First-principles data

- Al1 Ir3 Ru1 Ta3 (I4/mmm, #139): r2SCAN (remark: doubtful) Ta3Ru4Al–Ta3Ir4Al mixing energy (P4/mmm endmembers as reference) 27.00 meV per atom